DFT results

| Crystal | Method | Remark | Result |
|---|---|---|---|
| the gas-phase protolysis TiH2I2 + H2 → TiH3I + HI | collision-limit rate theory on ωB97M-V//ωB97X-D3(BJ) | this method missed its lab check on rates; no saddle was found, and the real rate may be far lower | log10 of an upper bound on the fraction of collisions that lead to reaction at 100 °C in the high-pressure limit -23.8; log10 of an upper bound on the fraction of collisions that lead to reaction at 200 °C in the high-pressure limit -18.6; log10 of an upper bound on the fraction of collisions that lead to reaction at 300 °C in the high-pressure limit -15.3; log10 of an upper bound on the fraction of collisions that lead to reaction at 400 °C in the high-pressure limit -13.0 |
| the gas-phase oxidative addition CoCp(CO) + GeH4 → CoH(GeH3)Cp(CO) | collision-limit rate theory on ωB97M-V//ωB97X-D3(BJ) | this method missed its lab check on rates; no saddle was found, and the real rate may be far lower; needs a change of spin, so may be far slower; may be far slower at low pressure | log10 of an upper bound on the reaction probability per collision (300 °C, singlet path, high-pressure limit) -0.1; log10 of an upper bound on the reaction probability per collision (400 °C, singlet path, high-pressure limit) -0.3 |
| vapor-phase ligand metathesis of Mo(CH₂CHCH₂)₄ with AlCl₃ giving Mo(CH₂CHCH₂)₃Cl and Al(CH₂CHCH₂)Cl₂ | collision-limit rate theory on ωB97M-V//ωB97X-D3(BJ) | not checked against measurements; no saddle was found, and the real rate may be far lower; one step's saddle wasn't found in DFT | log10 of an upper bound on the fraction of collisions that lead to reaction at 100 °C in the high-pressure limit -6.1; log10 of an upper bound on the fraction of collisions that lead to reaction at 200 °C in the high-pressure limit -4.2; log10 of an upper bound on the fraction of collisions that lead to reaction at 300 °C in the high-pressure limit -2.9; log10 of an upper bound on the fraction of collisions that lead to reaction at 400 °C in the high-pressure limit -2.0 |
| protonolysis reaction HfF₄(g) + H₂O₂(g) → Hf(OOH)F₃(g) + HF(g) | collision-limit rate theory on ωB97M-V//ωB97X-D3(BJ) | this method missed its lab check on rates; no saddle was found, and the real rate may be far lower | log10 of an upper bound on the fraction of collisions that lead to reaction at 100 °C in the high-pressure limit -4.1; log10 of an upper bound on the fraction of collisions that lead to reaction at 200 °C in the high-pressure limit -3.3; log10 of an upper bound on the fraction of collisions that lead to reaction at 300 °C in the high-pressure limit -2.7; log10 of an upper bound on the fraction of collisions that lead to reaction at 400 °C in the high-pressure limit -2.3 |
| gas-phase ligand exchange Hf(N(CH3)2)4 + AlH(CH3)2 → HfH(N(CH3)2)3 + Al(N(CH3)2)(CH3)2 | collision-limit rate theory on ωB97M-V//ωB97X-D3(BJ) | not checked against measurements; no saddle was found, and the real rate may be far lower; the pair may be trapped as a complex | log10 of an upper bound on the fraction of collisions that lead to reaction at 100 °C in the high-pressure limit -0.4; log10 of an upper bound on the fraction of collisions that lead to reaction at 200 °C in the high-pressure limit -0.4; log10 of an upper bound on the fraction of collisions that lead to reaction at 300 °C in the high-pressure limit -0.4; log10 of an upper bound on the fraction of collisions that lead to reaction at 400 °C in the high-pressure limit -0.4 |